Relaxed structures from a DFT study of interstitial H near the interface of SiO2 on Si(111)

They can include metastable forms and reference structures, such as a clean host or a free molecule. Learned potentials proposed many of the starting structures, and made any amorphous part.

A periodic cell (H7O85Si182, net moment 1 μB), relaxed in r2SCAN:
274
Lattice="11.5491 0 0 0 13.3358 0 -0.2515 0.7446 30.4363" pbc="T T T"
Si 9.543 3.625 0.557
Si 7.643 0.189 0.661
Si 11.444 0.281 0.693
Si 1.951 3.447 0.738
Si 0.03 6.908 0.723
Si 3.755 6.929 0.728
Si 1.853 10.276 0.711
Si 5.601 10.338 0.673
Si 9.583 10.258 0.663
Si 3.784 0.384 0.788
Si 5.676 3.6 0.807
Si 7.61 6.86 0.834
Si 7.586 9.173 1.341
Si 7.649 2.46 1.382
Si 11.456 2.507 1.439
Si 1.853 12.518 1.435
Si 1.894 5.718 1.473
Si 9.607 5.813 1.465
Si 11.492 9.141 1.481
Si 3.754 9.152 1.508
Si 5.686 12.525 1.492
Si 9.561 12.462 1.493
Si 5.66 5.816 1.574
Si 3.823 2.502 1.744
Si 7.625 9.166 3.746
Si 7.656 2.476 3.775
Si 11.48 2.497 3.814
Si 1.882 5.778 3.838
Si 9.593 5.811 3.823
Si 11.488 9.147 3.834
Si 1.859 12.502 3.807
Si 5.708 12.506 3.846
Si 9.567 12.479 3.841
Si 5.694 5.824 3.904
Si 3.785 9.156 3.854
Si 3.803 2.494 4.035
Si 9.564 1.373 4.606
Si 7.652 4.702 4.589
Si 11.496 4.702 4.636
Si 1.861 8.018 4.605
Si 9.543 8.047 4.586
Si 5.721 8.062 4.623
Si 3.778 11.391 4.616
Si 7.632 11.371 4.601
Si 11.495 11.374 4.615
Si 1.836 1.369 4.652
Si 5.755 1.374 4.668
Si 3.787 4.726 4.722
Si 1.851 1.368 7.009
Si 5.747 1.375 7.014
Si 9.57 1.375 6.968
Si -0.048 4.71 6.984
Si 3.798 4.722 7.05
Si 7.658 4.713 6.951
Si 1.876 8.032 6.962
Si 9.562 8.048 6.961
Si 5.73 8.059 6.98
Si -0.051 11.377 6.971
Si 3.797 11.392 6.972
Si 7.648 11.376 6.964
Si 9.57 3.599 7.746
Si 1.876 10.26 7.735
Si 3.798 0.274 7.779
Si 7.659 0.256 7.78
Si 11.475 0.253 7.785
Si 1.863 3.597 7.782
Si 5.745 3.607 7.768
Si -0.055 6.937 7.754
Si 7.643 6.933 7.766
Si 3.803 6.95 7.783
Si 5.721 10.279 7.76
Si 9.57 10.27 7.758
Si -0.072 0.255 10.143
Si 3.805 0.279 10.146
Si 7.656 0.266 10.136
Si 1.873 3.602 10.128
Si 5.759 3.613 10.116
Si 9.578 3.607 10.093
Si -0.035 6.94 10.115
Si 3.813 6.941 10.133
Si 7.649 6.939 10.135
Si 1.891 10.261 10.084
Si 5.732 10.279 10.114
Si 9.582 10.28 10.122
Si -0.065 2.491 10.889
Si 3.823 2.529 10.886
Si 7.674 2.494 10.913
Si 1.89 5.822 10.915
Si 5.724 5.819 10.938
Si 9.586 5.827 10.882
Si -0.033 9.168 10.885
Si 3.81 9.163 10.898
Si 7.655 9.174 10.903
Si 1.868 12.472 10.881
Si 5.731 12.49 10.925
Si 9.55 12.489 10.962
Si -0.056 2.495 13.233
Si 3.841 2.559 13.232
Si 9.607 5.831 13.229
Si -0.013 9.177 13.238
Si 3.825 9.156 13.248
Si 1.864 12.458 13.228
Si 7.695 2.509 13.271
Si 1.909 5.818 13.278
Si 5.721 5.807 13.309
Si 7.668 9.184 13.261
Si 5.732 12.491 13.287
Si 9.527 12.5 13.336
Si 1.915 1.384 13.845
Si 5.742 1.41 13.987
Si -0.029 4.711 14.03
Si 7.69 4.739 14.04
Si 1.903 8.043 14.033
Si 5.757 8.045 14.017
Si 9.603 8.059 13.979
Si 3.795 11.369 14.036
Si 9.596 1.4 14.125
Si -0.089 11.387 14.056
Si 3.797 4.734 14.211
Si 7.613 11.362 14.186
Si 1.947 1.369 16.129
Si 5.727 1.394 16.312
Si 5.75 8.061 16.349
Si 9.69 8.072 16.294
Si -0.007 4.715 16.379
Si 7.72 4.731 16.385
Si 1.909 8.035 16.381
Si 3.743 11.356 16.384
Si 11.397 11.381 16.415
Si 9.618 1.417 16.517
Si 7.548 11.333 16.611
Si 3.804 4.735 16.668
Si 3.811 13.598 17.034
Si 1.774 10.265 17.089
Si 0.086 13.636 17.057
Si 7.613 13.644 17.147
Si 1.828 3.468 17.166
Si 5.816 3.576 17.191
Si -0.012 6.934 17.155
Si 9.637 3.68 17.276
Si 3.856 7.066 17.323
Si 5.546 10.175 17.32
Si 9.505 10.184 17.281
Si 7.257 6.73 17.546
H 8.369 7.395 18.282
H 3.789 13.662 18.515
O 0.557 13.781 18.641
O 1.503 3.005 18.737
O 1.66 10.276 18.721
O 7.377 0.524 18.767
O 6.082 3.569 18.835
O 6.285 6.191 18.793
O 9.762 3.876 18.92
O 3.97 7.513 18.93
O 5.2 9.871 18.93
O 9.545 9.916 18.926
Si 1.171 1.64 19.549
Si 0.107 6.84 19.502
Si 6.36 4.888 19.749
H 1.138 5.846 19.883
Si 4.463 8.751 19.886
O 10.189 6.285 20.032
O 7.924 11.64 20.018
O 0.553 8.297 20.12
Si 7.991 13.248 20.113
Si 9.465 4.826 20.212
Si 1.574 9.571 20.162
O 2.511 1.114 20.279
Si 8.863 10.359 20.33
O 9.517 13.732 20.277
O 7.854 4.883 20.381
O 3.096 9.239 20.603
O 0.066 1.905 20.693
O 5.164 4.937 20.843
O 7.943 9.209 20.99
O 5.482 8.456 21.134
O 1.04 10.683 21.192
Si 10.571 0.885 21.393
O 9.978 10.736 21.42
O 7.182 13.77 21.377
O 4.758 1.42 21.531
O 10.06 4.213 21.571
Si 3.16 1.499 21.696
Si 6.69 9.114 22.015
Si 11.36 11.303 22.012
O 11.333 12.916 21.959
O 2.71 3.001 22.128
Si 6.014 0.861 22.364
Si 5.081 5.33 22.408
O 9.871 1.771 22.562
O 1.358 6.967 22.596
O 6.321 10.576 22.613
O 6.545 5.955 22.675
O 3.865 6.345 22.78
O 2.645 13.808 22.85
Si 10.365 3.3 22.856
H 0.608 7.432 22.973
O 0.368 3.229 23.199
O 5.541 12.947 23.244
O 6.6 1.979 23.359
O 4.985 4.039 23.375
O 7.102 8.302 23.371
Si 1.923 3.371 23.507
O -0.041 10.827 23.538
Si 2.464 6.359 23.614
Si 6.024 11.551 23.864
O 2.203 4.838 24.047
Si 6.987 6.806 23.965
O 9.701 3.95 24.164
Si 5.995 3.152 24.267
Si 2.279 0.73 24.416
O 8.391 6.255 24.583
O 2.376 2.325 24.659
O 0.756 13.632 24.687
O 4.804 11.037 24.784
O 7.309 11.781 24.841
H 9.858 13.114 24.848
O 7.234 3.97 24.866
Si 0.694 10.591 24.946
O 2.274 10.899 24.911
O 5.777 6.591 25.041
O 2.366 7.149 25.032
Si 8.639 4.715 25.079
O 0.573 9.03 25.293
O 3.313 13.25 25.352
O 5.142 2.602 25.518
Si 3.53 11.658 25.564
Si 11.098 13.081 25.619
O -0.009 11.563 26.03
Si 1.459 7.948 26.103
Si 7.508 12.01 26.437
O 9.104 4.671 26.627
Si 5.716 6.244 26.627
O 7.457 13.578 26.829
O 8.914 11.341 26.894
O 10.919 13.977 26.942
Si 5.113 3.194 27.023
O 5.765 4.679 27.012
O 0.327 7.143 26.961
O 7.035 6.991 27.148
O 2.465 8.602 27.194
O 6.339 11.27 27.241
O 3.734 11.422 27.157
O 4.355 6.794 27.267
O 3.626 3.286 27.61
O 8.505 2.41 27.788
O 10.947 3.161 27.813
O 10.606 9.39 27.769
O 1.554 1.742 27.914
O 5.943 2.168 27.947
Si 9.431 3.716 27.895
Si 7.329 1.349 28.003
Si -0.047 1.654 28.04
Si 3.759 8.081 28.018
O 4.895 9.223 28.024
Si 5 10.832 27.987
O 9.457 7.063 28.106
Si 10.892 7.807 28.071
Si 9.283 10.288 28.066
O 8.042 9.245 28.199
Si 7.952 7.632 28.276
Si 2.668 2.603 28.703
O 9.22 4.439 29.333
O 11.072 1.074 29.486
O 0.013 7.648 29.525
O 3.377 7.68 29.523
O 9.449 11.1 29.451
O 5.055 11.362 29.504
O 7.433 14.007 29.463
O 3.494 1.545 29.621
O 1.964 3.785 29.581
O 7.253 7.245 29.664
H 1.618 10.981 29.654
H 5.255 4.377 29.763

A periodic cell (H7O85Si182, charge -1), relaxed in r2SCAN:
274
Lattice="11.5491 0 0 0 13.3358 0 -0.2515 0.7446 30.4363" pbc="T T T"
Si 9.536 3.625 0.561
Si 7.626 0.19 0.66
Si 11.434 0.282 0.692
Si 1.944 3.449 0.741
Si 0.022 6.908 0.723
Si 3.747 6.931 0.725
Si 1.845 10.278 0.713
Si 5.592 10.34 0.676
Si 9.574 10.26 0.664
Si 3.775 0.387 0.79
Si 5.668 3.601 0.81
Si 7.604 6.861 0.837
Si 7.577 9.174 1.344
Si 7.641 2.461 1.387
Si 11.449 2.507 1.443
Si 1.844 12.521 1.437
Si 1.888 5.721 1.476
Si 9.601 5.814 1.471
Si 11.483 9.142 1.484
Si 3.745 9.152 1.51
Si 5.675 12.526 1.501
Si 9.549 12.465 1.492
Si 5.652 5.818 1.576
Si 3.815 2.504 1.75
Si 7.649 2.477 3.78
Si 11.473 2.499 3.82
Si 1.875 5.78 3.843
Si 9.587 5.813 3.83
Si 11.481 9.149 3.837
Si 7.617 9.168 3.751
Si 1.851 12.504 3.811
Si 9.558 12.482 3.843
Si 5.687 5.827 3.908
Si 3.778 9.157 3.858
Si 5.7 12.508 3.854
Si 3.796 2.496 4.04
Si 9.557 1.375 4.613
Si 7.645 4.704 4.596
Si 11.49 4.704 4.644
Si 1.854 8.021 4.612
Si 9.537 8.05 4.594
Si 5.714 8.064 4.63
Si 3.77 11.392 4.622
Si 7.625 11.373 4.609
Si 11.487 11.377 4.62
Si 1.829 1.371 4.659
Si 5.748 1.376 4.676
Si 3.781 4.728 4.73
Si 1.845 1.371 7.017
Si 5.742 1.378 7.022
Si 9.564 1.379 6.976
Si -0.053 4.714 6.993
Si 7.652 4.717 6.959
Si 1.87 8.035 6.971
Si 5.725 8.061 6.987
Si 9.556 8.051 6.969
Si -0.056 11.379 6.977
Si 3.79 11.393 6.979
Si 7.643 11.379 6.973
Si 3.793 4.726 7.058
Si 1.87 10.262 7.746
Si 3.793 0.276 7.788
Si 7.654 0.259 7.791
Si 11.469 0.256 7.794
Si 1.858 3.6 7.793
Si 5.74 3.611 7.779
Si 9.564 3.603 7.756
Si -0.061 6.941 7.765
Si 7.638 6.936 7.777
Si 3.798 6.953 7.794
Si 5.714 10.282 7.769
Si 9.566 10.273 7.768
Si 7.653 0.27 10.147
Si 1.869 3.607 10.139
Si 5.755 3.619 10.128
Si 9.573 3.613 10.105
Si -0.04 6.945 10.127
Si 3.81 6.944 10.145
Si 7.646 6.943 10.145
Si 1.883 10.26 10.096
Si 5.728 10.281 10.123
Si 9.579 10.28 10.132
Si -0.076 0.258 10.153
Si 3.8 0.281 10.155
Si -0.07 2.495 10.899
Si 3.819 2.532 10.896
Si 7.67 2.499 10.927
Si 1.885 5.827 10.928
Si 9.582 5.832 10.9
Si -0.038 9.171 10.907
Si 3.806 9.166 10.913
Si 7.651 9.178 10.915
Si 1.864 12.473 10.89
Si 5.727 12.492 10.934
Si 5.722 5.824 10.953
Si 9.547 12.49 10.972
Si -0.059 2.505 13.244
Si 3.84 2.565 13.243
Si 9.604 5.858 13.247
Si 1.861 12.462 13.237
Si 7.693 2.522 13.287
Si 1.904 5.826 13.293
Si 5.728 5.817 13.325
Si -0.025 9.173 13.26
Si 3.827 9.154 13.263
Si 7.682 9.178 13.271
Si 5.732 12.493 13.296
Si 9.527 12.5 13.347
Si 1.912 1.389 13.85
Si 5.741 1.413 13.995
Si -0.038 4.721 14.043
Si 5.765 8.055 14.037
Si 9.608 8.074 14.046
Si 3.794 11.371 14.041
Si 9.593 1.402 14.129
Si 7.697 4.752 14.067
Si 1.9 8.052 14.051
Si -0.088 11.388 14.068
Si 3.797 4.742 14.216
Si 7.61 11.359 14.191
Si 1.934 1.367 16.135
Si 5.723 1.394 16.321
Si -0.02 4.742 16.395
Si 7.709 4.753 16.414
Si 9.421 7.93 16.367
Si 1.886 8.019 16.402
Si 5.769 8.039 16.372
Si 3.737 11.352 16.389
Si 11.378 11.357 16.428
Si 9.615 1.416 16.519
Si 7.558 11.321 16.615
Si 3.804 4.73 16.669
Si 3.804 13.595 17.028
Si -0.098 6.986 17.121
Si 1.768 10.257 17.087
Si 0.074 13.618 17.054
Si 7.612 13.633 17.141
Si 1.816 3.478 17.157
Si 5.819 3.575 17.192
Si 9.624 3.683 17.267
Si 3.861 7.061 17.32
Si 9.498 10.111 17.252
Si 5.546 10.164 17.306
Si 7.423 6.831 17.532
H 3.783 13.659 18.508
O 6.237 6.164 18.649
O 0.541 13.785 18.643
O 1.501 3.008 18.733
H 8.223 7.387 18.665
O 1.673 10.282 18.725
O 7.39 0.522 18.766
O 6.063 3.554 18.842
O 9.752 3.868 18.919
O 3.953 7.516 18.932
O 5.203 9.871 18.925
O 9.548 9.919 18.918
Si 1.166 1.645 19.539
Si 0.119 6.836 19.456
Si 6.34 4.936 19.672
H 1.179 5.855 19.796
Si 4.47 8.747 19.874
O 7.931 11.643 20.031
O 10.238 6.257 20.063
O 0.575 8.283 20.112
Si 7.996 13.251 20.113
Si 9.441 4.835 20.193
Si 1.59 9.558 20.156
O 2.506 1.114 20.273
O 7.832 4.953 20.323
Si 8.872 10.357 20.316
O 9.516 13.744 20.301
O 3.112 9.242 20.61
O 0.075 1.912 20.701
O 5.161 5 20.8
O 7.955 9.219 21.004
O 5.493 8.449 21.127
O 1.055 10.66 21.203
Si 10.591 0.883 21.4
O 9.989 10.736 21.41
O 7.177 13.771 21.376
O 4.75 1.418 21.535
O 9.952 4.184 21.575
Si 3.152 1.497 21.689
O 11.36 12.908 21.943
Si 6.692 9.111 22.009
Si -0.178 11.294 21.999
O 2.705 2.997 22.13
Si 6.009 0.858 22.361
Si 5.095 5.351 22.367
O 9.925 1.753 22.603
O 1.37 6.909 22.576
O 6.304 10.566 22.619
O 6.562 5.954 22.669
O 3.888 6.364 22.784
O 2.635 13.807 22.845
Si 10.35 3.309 22.853
H 0.584 7.337 22.923
O 0.364 3.35 23.16
O 5.535 12.944 23.243
O 4.999 4.04 23.315
O 6.593 1.968 23.368
O 7.105 8.304 23.373
Si 1.917 3.391 23.498
O -0.049 10.835 23.536
Si 2.485 6.354 23.609
Si 6.012 11.547 23.861
Si 6.992 6.806 23.958
O 2.268 4.832 24.073
Si 5.98 3.163 24.24
O 9.69 3.923 24.185
Si 2.25 0.729 24.402
O 8.391 6.249 24.587
O 2.316 2.323 24.651
O 0.729 13.618 24.67
O 4.791 11.048 24.792
O 7.298 11.773 24.842
O 7.214 3.971 24.866
Si 0.681 10.594 24.942
O 2.262 10.898 24.922
H 9.831 13.109 24.858
O 5.78 6.593 25.037
O 2.359 7.163 25.018
Si 8.626 4.705 25.079
O 0.556 9.034 25.296
O 3.284 13.259 25.351
O 5.098 2.64 25.487
Si 3.515 11.669 25.565
Si 11.079 13.077 25.615
O -0.024 11.562 26.031
Si 1.45 7.952 26.093
Si 7.5 12.005 26.435
O 9.079 4.664 26.634
Si 5.71 6.25 26.62
O 7.457 13.575 26.827
O 8.905 11.335 26.894
O 10.915 13.978 26.937
Si 5.094 3.204 27
O 5.752 4.686 27.013
O 0.322 7.143 26.956
O 7.026 6.994 27.152
O 2.453 8.604 27.19
O 6.331 11.274 27.248
O 3.725 11.439 27.16
O 4.348 6.804 27.257
O 3.614 3.29 27.608
O 8.497 2.404 27.809
O 10.936 3.161 27.811
O 10.6 9.389 27.773
O 1.545 1.743 27.92
O 5.929 2.165 27.906
Si 9.419 3.714 27.9
Si 7.313 1.348 27.997
Si -0.056 1.655 28.039
Si 3.748 8.086 28.012
O 4.88 9.232 28.022
Si 4.987 10.841 27.988
O 9.452 7.062 28.101
Si 10.887 7.804 28.069
Si 9.276 10.287 28.069
O 8.036 9.243 28.205
Si 7.947 7.63 28.279
Si 2.662 2.607 28.704
O 9.214 4.441 29.337
O 11.06 1.074 29.484
O 0.006 7.642 29.524
O 3.37 7.679 29.518
O 9.442 11.102 29.452
O 5.043 11.367 29.507
O 7.393 14.009 29.46
O 3.491 1.551 29.622
O 1.958 3.789 29.583
O 7.252 7.241 29.667
H 1.607 10.983 29.657
H 5.247 4.374 29.766

A periodic cell (H7O85Si182, charge -1), relaxed in r2SCAN:
274
Lattice="11.5491 0 0 0 13.3358 0 -0.2515 0.7446 30.4363" pbc="T T T"
Si 9.556 3.625 0.54
Si 7.669 0.186 0.678
Si 11.451 0.276 0.701
Si 1.955 3.438 0.728
Si 0.037 6.912 0.712
Si 3.758 6.934 0.725
Si 9.581 10.249 0.663
Si 1.856 10.277 0.713
Si 5.601 10.332 0.671
Si 3.79 0.374 0.798
Si 5.681 3.603 0.799
Si 7.616 6.865 0.828
Si 7.585 9.172 1.347
Si 7.658 2.465 1.371
Si 11.46 2.505 1.436
Si 1.859 12.515 1.447
Si 1.898 5.714 1.459
Si 9.614 5.814 1.451
Si 11.495 9.141 1.481
Si 3.755 9.153 1.514
Si 5.699 12.522 1.486
Si 9.576 12.452 1.508
Si 5.666 5.82 1.567
Si 3.829 2.502 1.736
Si 7.626 9.169 3.748
Si 7.662 2.484 3.765
Si 11.483 2.502 3.811
Si 1.884 5.782 3.826
Si 9.597 5.815 3.812
Si 11.49 9.151 3.833
Si 1.861 12.505 3.814
Si 5.714 12.51 3.839
Si 9.575 12.48 3.849
Si 5.697 5.831 3.897
Si 3.786 9.162 3.857
Si 3.807 2.5 4.026
Si 1.84 1.375 4.648
Si 9.567 1.379 4.603
Si 7.656 4.709 4.583
Si 11.499 4.708 4.629
Si 1.863 8.021 4.602
Si 5.723 8.067 4.624
Si 9.546 8.05 4.583
Si 3.785 11.397 4.615
Si 7.635 11.374 4.599
Si 11.499 11.377 4.62
Si 5.76 1.38 4.657
Si 3.79 4.732 4.714
Si 7.66 4.725 6.945
Si 1.853 1.379 7.003
Si 5.75 1.386 7.003
Si 9.571 1.388 6.963
Si -0.046 4.721 6.977
Si 3.799 4.732 7.041
Si 1.875 8.041 6.958
Si 5.731 8.068 6.979
Si 9.562 8.055 6.958
Si -0.051 11.386 6.97
Si 3.801 11.403 6.97
Si 7.649 11.382 6.957
Si 9.572 3.613 7.742
Si 1.877 10.272 7.725
Si 3.802 0.287 7.773
Si 7.66 0.262 7.767
Si 11.476 0.266 7.779
Si 1.865 3.607 7.776
Si 5.746 3.619 7.759
Si -0.054 6.946 7.753
Si 7.644 6.942 7.767
Si 3.804 6.959 7.778
Si 5.723 10.29 7.758
Si 9.569 10.278 7.753
Si -0.072 0.272 10.136
Si 3.807 0.296 10.139
Si 7.656 0.276 10.117
Si 1.874 3.617 10.12
Si 5.76 3.63 10.106
Si 9.579 3.627 10.09
Si -0.037 6.953 10.113
Si 3.814 6.955 10.127
Si 7.648 6.952 10.135
Si 1.885 10.278 10.068
Si 5.734 10.293 10.11
Si 9.577 10.29 10.115
Si -0.065 2.509 10.884
Si 3.825 2.547 10.88
Si 7.674 2.501 10.89
Si 1.891 5.835 10.91
Si 5.722 5.833 10.938
Si 9.584 5.845 10.892
Si -0.035 9.185 10.873
Si 3.803 9.184 10.877
Si 7.654 9.186 10.908
Si 1.869 12.489 10.868
Si 5.733 12.506 10.919
Si 9.549 12.502 10.948
Si -0.058 2.519 13.228
Si 7.693 2.521 13.24
Si 3.843 2.587 13.226
Si 9.595 5.858 13.242
Si -0.028 9.192 13.22
Si 3.816 9.178 13.217
Si 1.864 12.483 13.214
Si 1.911 5.835 13.273
Si 5.729 5.833 13.308
Si 7.661 9.187 13.266
Si 5.732 12.511 13.282
Si 9.524 12.518 13.319
Si 1.916 1.41 13.831
Si 5.744 1.433 13.974
Si -0.033 4.738 14.023
Si 7.686 4.732 14.039
Si 1.896 8.069 13.997
Si 5.727 8.075 14.017
Si 9.608 8.09 14.01
Si -0.089 11.407 14.027
Si 3.792 11.387 14.018
Si 9.591 1.417 14.106
Si 3.804 4.76 14.214
Si 7.613 11.374 14.169
Si 1.958 1.395 16.115
Si 5.746 1.473 16.302
Si 5.85 8.016 16.343
Si 1.941 8.061 16.337
Si 9.609 8.054 16.343
Si -0.009 4.752 16.373
Si 7.713 4.845 16.376
Si 3.771 11.382 16.368
Si 11.404 11.408 16.383
Si 9.617 1.45 16.498
Si 7.558 11.35 16.59
Si 3.804 4.766 16.683
Si 1.786 10.294 17.04
Si 3.838 13.638 17.009
Si 0.089 13.658 17.021
Si 0.005 6.986 17.13
Si 7.61 13.666 17.112
Si 1.822 3.493 17.156
Si 5.845 3.668 17.201
Si 9.612 3.725 17.237
Si 7.76 7.015 17.264
Si 3.895 7.106 17.291
Si 5.564 10.155 17.28
Si 9.527 10.212 17.262
H 3.799 13.7 18.49
O 0.558 13.783 18.611
O 7.351 0.519 18.737
O 1.487 3.012 18.725
O 1.626 10.282 18.669
O 6.101 3.595 18.838
O 9.771 3.884 18.888
O 3.874 7.614 18.881
O 5.197 9.902 18.901
O 9.562 9.992 18.92
H 6.742 6.691 19.036
Si 1.146 1.645 19.526
O 5.982 6.227 19.49
Si 0.082 6.86 19.479
H 1.107 5.87 19.891
Si 4.425 8.809 19.857
Si 6.332 4.737 19.972
O 10.161 6.295 20.003
O 7.857 11.631 20.027
O 0.525 8.319 20.111
Si 1.536 9.601 20.119
Si 7.955 13.239 20.08
Si 9.484 4.811 20.195
O 9.497 13.681 20.229
O 2.475 1.131 20.287
Si 8.83 10.367 20.314
O 7.887 4.737 20.465
O 3.06 9.315 20.582
O 0.022 1.889 20.658
O 7.921 9.193 20.951
O 5.2 4.411 21.105
O 5.413 8.54 21.138
O 0.973 10.732 21.12
O 7.17 13.804 21.345
Si 10.518 0.878 21.353
O 9.914 10.749 21.444
O 4.728 1.398 21.52
O 10.193 4.234 21.53
Si 3.136 1.506 21.697
Si 6.674 9.105 21.984
Si 11.315 11.315 21.99
O 11.272 12.932 21.984
O 2.707 3.011 22.159
Si 5.996 0.857 22.339
O 9.769 1.79 22.475
Si 5.026 5.125 22.539
O 1.383 7.045 22.581
O 6.385 10.56 22.648
O 6.466 5.839 22.715
Si 10.362 3.276 22.806
O 3.809 6.179 22.775
H 0.651 7.546 22.946
O 2.627 13.819 22.859
O 0.336 3.018 23.221
O 5.546 12.929 23.214
O 6.562 1.974 23.348
O 7.076 8.226 23.302
Si 1.869 3.329 23.52
O -0.023 10.81 23.504
Si 2.411 6.321 23.597
O 4.906 4.002 23.7
Si 6.942 6.757 23.941
Si 6.044 11.553 23.863
O 1.986 4.832 24.019
O 9.716 3.972 24.102
Si 2.292 0.731 24.432
Si 6.015 3.056 24.388
O 8.346 6.214 24.57
O 2.398 2.326 24.686
O 0.778 13.623 24.726
O 4.822 11.032 24.782
H 9.872 13.116 24.838
O 7.286 3.868 24.928
Si 0.706 10.576 24.913
O 2.283 10.902 24.895
O 7.31 11.824 24.855
O 2.374 7.096 25.032
Si 8.658 4.686 25.061
O 5.754 6.602 25.054
O 0.604 9.011 25.257
O 3.338 13.244 25.349
Si 3.543 11.651 25.553
Si 11.104 13.059 25.621
O 5.27 2.407 25.661
O -0.016 11.53 26.002
Si 1.473 7.927 26.082
Si 7.501 12.037 26.451
O 9.172 4.666 26.599
Si 5.711 6.213 26.627
O 8.911 11.371 26.904
O 7.43 13.601 26.858
O 5.746 4.64 26.984
O 0.331 7.147 26.952
O 10.913 13.931 26.961
Si 5.145 3.139 27.098
O 3.734 11.405 27.147
O 7.047 6.925 27.157
O 2.483 8.584 27.169
O 6.34 11.279 27.248
O 4.366 6.763 27.302
O 3.637 3.24 27.622
O 10.601 9.394 27.745
O 8.519 2.421 27.766
O 10.969 3.132 27.806
O 1.558 1.7 27.911
Si 9.463 3.714 27.875
Si 7.356 1.36 28.047
Si -0.043 1.62 28.042
Si 3.769 8.072 28.011
O 4.91 9.21 27.997
Si 9.273 10.285 28.048
Si 5 10.821 27.979
O 5.978 2.201 28.113
O 9.467 7.063 28.106
Si 10.896 7.815 28.059
O 8.035 9.232 28.135
Si 7.955 7.621 28.258
Si 2.663 2.567 28.706
O 9.25 4.438 29.314
O 11.076 1.058 29.494
O 0.021 7.67 29.513
O 3.372 7.707 29.52
O 9.431 11.067 29.45
O 5.043 11.34 29.501
O 7.524 13.988 29.484
O 3.484 1.512 29.627
O 1.958 3.756 29.572
O 7.258 7.269 29.656
H 1.624 10.988 29.656
H 5.254 4.395 29.757
